According to optPBE-vdW, rhombohedral InBiS<sub>2</sub> (R-3m) ((0001) in-plane biaxial strain of +1.6%) has a volume of 27 Å³/atom.
At the r²SCAN level, hexagonal LaYNi<sub>4</sub>Ga<sub>2</sub> (P-6m2) shows a volume of 17 Å³/atom.
According to PET-MAD-S 1.6 (machine-learned potential), orthorhombic WMoRuCu (Pmm2) has a volume of 14 Å³/atom.
According to r²SCAN, hexagonal Hf<sub>3</sub>Pd<sub>2</sub>Al<sub>3</sub> (P-62m) (uniaxially strained by -3% along [1-100]) has a volume of 18 Å³/atom.